DFT results

r2SCAN+rVV10 gives the reaction O-H* + Hf(MeCp)2Me(OMe) → O-Hf(MeCp)2(OMe)* + CH4 (Hf(MeCp)2Me(OMe) = methoxo(methyl)bis(methylcyclopentadienyl)hafnium) on β-Si3N4(0001) with surface group densities of 6.0 nm⁻² (OH) and 6.0 nm⁻² (NH) (1.50 nm² surface unit cell) (remark: the slab has a lower form) a H-C distance at the transition state (a bond that the reaction forms) of 1.34 Å, a Hf-O distance at the transition state (a bond that the reaction forms) of 3.33 Å, a O-H distance at the transition state (a bond that the reaction breaks) of 1.29 Å, a Hf-C distance at the transition state (a bond that the reaction breaks) of 2.41 Å, a lower bound on the transition state's imaginary frequency of 1049 cm-1 and a zero-point correction to the transition-state energy (relative to the separated reactants) of -0.08 eV.

r2SCAN+rVV10 predicts that the reaction O-Hf(C5H5)(NMe2)2* + H2O → O-Hf(NMe2)2(OH)* + CpH (co-reactant's ligand exchange; following O-H* + HfCp(NMe2)3 → O-Hf(C5H5)(NMe2)2* + HNMe2; the grafted Hf is bonded to one O of the surface) on α-cristobalite SiO2(101) with 4.9 single silanols per nm² (1.63 nm² cell) has a H-C distance at the transition state (a bond that the reaction forms) of 1.34 Å, a Hf-O distance at the transition state (a bond that the reaction forms) of 2.06 Å, a O-H distance at the transition state (a bond that the reaction breaks) of 1.29 Å, a Hf-C distance at the transition state (a bond that the reaction breaks, shortest of 5) of 3.03 Å, a Hf-C distance at the transition state (a bond that the reaction breaks, longest of 5) of 4.09 Å and a lower bound on the transition state's imaginary frequency of 917 cm-1.